Task: estimate the r2SCAN+rVV10 with HSE06 band edges result for La2GeI2 (0001) with an InSe (0001) (P63/mmc) overlayer.
Answer: ΔEv (InSe relative to La2GeI2) -0.50 eV and ΔEc (InSe relative to La2GeI2) -0.01 eV

Q: What does r2SCAN+rVV10 with HSE06 band edges give for As2Te3 (001) with a hexagonal Si3N4 (10-10) overlayer?
A: The ΔEv (Si3N4 relative to As2Te3) is -2.17 eV and the ΔEc (Si3N4 relative to As2Te3) is 2.96 eV.